RPBE gives the (001) surface of AlZn3Ba4 [Pmm2, orthorhombic] (remark: on the first side of (001), N next to Ba, H to Ba and Zn) a RPBE activation energy for NH3 dissociation from the gas phase of 0.60 eV, a DFT-RPBE NH3 dissociation barrier relative to the adsorbed molecule of 0.99 eV, a RPBE transition-state energy for NH3 dissociation of 0.598 eV and a RPBE energy of NH3 fragments coadsorbed on neighboring sites of -1.15 eV. DFT (r2SCAN) gives Mn2Si [I4/mmm, tetragonal] an elongation of the equilibrium crystal shape of 1.07, a Wulff shape flatness of 1, a mean surface energy of the equilibrium morphology of 1.535 J/m^2, a formation energy at a particle size of 5 nm of -0.056 eV atom⁻¹ and a sphericity of the equilibrium crystal shape of 0.92. DFT (r2SCAN) predicts that Tm2Ti2O7 [Fd-3m] has a K_0 of 212 GPa. DFT (r2SCAN) gives FePrSi [P4/nmm, tetragonal] a rigidity modulus of 36 GPa and a Young's modulus E of 94 GPa. DFT (r2SCAN) gives PbOsSc2 [P4/mmm, tetragonal] a volumetric mass density of 9.75 g/cc, an atomisation energy per atom of 5.27 eV atom⁻¹ and a DOS(E_F) of 0.25 per eV per atom. hybrid DFT (HSE06) predicts that ThNa2Cl6 [P42/mnm, tetragonal] has a calculated smallest direct band-gap energy E_g,dir of 6.26 eV, a calculated band gap including spin-orbit coupling of 6.25 eV, a volumetric mass density of 3.01 g/cc and a decomposition energy ΔE_d (compound minus competing phases) of -11 meV/atom. r2SCAN+rVV10 predicts that MoSb3C8N8H20F24 [P1, triclinic] has a volumetric mass density of 2.82 g/cc, a decomposition energy ΔE_d (compound minus competing phases) of 145 meV/atom and an atomisation energy per atom of 4.14 eV atom⁻¹. r2SCAN+rVV10 gives the (010) surface of PtCo4 [P21/m, monoclinic] a surface energy per unit area of 2.41 J/m^2.